Calculated properties

BEEF-vdW predicts that the (0001) facet of Hf2CuZn6 (P-3m1) (11.1 Å thin film) (remark: doubtful: it includes the strain energy of another functional's geometry) has a surface energy per unit area of 1.07 J/m2.